Simulation summary

Crystal, Space group, Functional, Result
Mg2PdAu, P4/mmm, DFT-r2SCAN, average Bader charge of Mg 1.60 e; average Bader charge of Pd -1.63 e; average Bader charge of Au -1.57 e
CaY2In9, P4/mmm, DFT-r2SCAN, average Bader charge of Ca 1.28 e; average Bader charge of Y 1.46 e; average Bader charge of In -0.47 e
Pt7Ga3, C2/m, DFT-r2SCAN, average Bader charge of Pt -0.42 e; average Bader charge of Ga 0.97 e
Rb2Li2SnO4, C2/m, DFT-r2SCAN, average Bader charge of Rb 0.82 e; average Bader charge of Li 0.87 e; average Bader charge of Sn 2.41 e; average Bader charge of O -1.45 e
Ta3C2, P-3m1, DFT-r2SCAN, average Bader charge of Ta 1.34 e; average Bader charge of C -2.01 e
Y4Rh5In, P4/mmm, DFT-r2SCAN, average Bader charge of Y 1.61 e; average Bader charge of Rh -1.39 e; average Bader charge of In 0.52 e
Zr3NbSb, C2/m, DFT-r2SCAN, average Bader charge of Zr 0.67 e; average Bader charge of Nb -0.57 e; average Bader charge of Sb -1.42 e
Ba2Pd6GeTe, C2/m, DFT-r2SCAN, average Bader charge of Ba 1.35 e; average Bader charge of Pd -0.44 e; average Bader charge of Ge 0.21 e; average Bader charge of Te -0.29 e
CaNiSi, P21/c, DFT-r2SCAN, average Bader charge of Ca 1.38 e; average Bader charge of Ni -0.93 e; average Bader charge of Si -0.45 e
CrNi12Ge3, P4/mmm, DFT-r2SCAN, average Bader charge of Cr 0.87 e; average Bader charge of Ni -0.12 e; average Bader charge of Ge 0.21 e
Sc2Zn3Ga4, Cmce, DFT-r2SCAN, average Bader charge of Sc 1.46 e; average Bader charge of Zn -0.27 e; average Bader charge of Ga -0.53 e
TiNbAl2, P4/mmm, DFT-r2SCAN, average Bader charge of Ti 1.01 e; average Bader charge of Nb -0.31 e; average Bader charge of Al -0.35 e